{"formula": "MgZr4N5", "sg": "I4/m", "case": "C substituting for N (next to 2 Mg and 4 Zr), 1 in 15", "xc": "BEEF-vdW", "density of states N(E) averaged over approximately E_F ± 0.4 eV [states/eV per atom]": 0.234}